Simulation summary

gaseous W(CO)5(py), name: pentacarbonyl(pyridine)tungsten
functional: ωB97M-V//ωB97X-D3(BJ)
W 5d AO contribution to the ionized MO (vertical ionization): 61 %
O 2p AO contribution to the ionized MO (vertical ionization): 19 %
C 2p AO contribution to the ionized MO (vertical ionization): 17 %
rms radius of the hole orbital for vertical ionization: 2.0 Å

gaseous W(CO)5(thf), name: pentacarbonyl(tetrahydrofuran)tungsten
functional: ωB97M-V//ωB97X-D3(BJ)
W 5d AO contribution to the ionized MO (vertical ionization): 60 %
O 2p AO contribution to the ionized MO (vertical ionization): 23 %
C 2p AO contribution to the ionized MO (vertical ionization): 14 %
rms radius of the hole orbital for vertical ionization: 1.9 Å